- amorphous oxide of In and Zn in the atomic ratio 5:1, In atom (bonded to 5 O; 3.89 Å from the defect) at an O vacancy (charge +2; the missing O was bonded to 2 In and 1 Zn; nearest metals Zn at 2.3 Å, In at 2.3 Å, In at 2.5 Å, Zn at 3.0 Å and Zn at 3.1 Å): r2SCAN (remark: such values missed their lab check, which had only other elements; a learned potential made the glass) C_Q(¹¹⁵In) 270 MHz, quadrupolar asymmetry parameter ηQ 0.40
- amorphous oxide of In and Zn in the atomic ratio 2:1, In atom (bonded to 6 O at 2.10 to 2.35 Å), defect-free, quenched sample 7: r2SCAN with semicore states (remark: such values missed their lab check, which had only other elements; a learned potential made the glass) C_Q(¹¹⁵In) -260 MHz
- In2O3 in the amorphous phase, In atom (bonded to 6 O at 2.09 to 2.54 Å) (the higher in coupling of 2 such), defect-free, quenched sample 5: LAK on r2SCAN geometries (remark: such values missed their lab check, which had only other elements; a learned potential made the glass) C_Q(¹¹⁵In) 280 MHz
- amorphous oxide of In and Ga in the atomic ratio 3:1, In atom (bonded to 7 O at 2.14 to 2.40 Å), defect-free, quenched sample 5: LAK on r2SCAN geometries (remark: such values missed their lab check, which had only other elements; a learned potential made the glass) C_Q(¹¹⁵In) -191 MHz
- amorphous oxide of In and Ga in the atomic ratio 2:1, In atom (bonded to 6 O; 2.60 Å from the defect) at interstitial H (charge +1; as a hydroxyl; nearest metals In at 2.5 Å, In at 2.5 Å, In at 2.6 Å, In at 2.9 Å and Ga at 3.0 Å): LAK on r2SCAN geometries (remark: such values missed their lab check, which had only other elements; a learned potential made the glass) C_Q(¹¹⁵In) 279 MHz
- In-Ga-Zn oxide (amorphous, 3:1:1 metal atomic ratio), In atom (bonded to 6 O at 2.11 to 2.41 Å), defect-free, quenched sample 6: r2SCAN with semicore states (remark: such values missed their lab check, which had only other elements; a learned potential made the glass) C_Q(¹¹⁵In) -91 MHz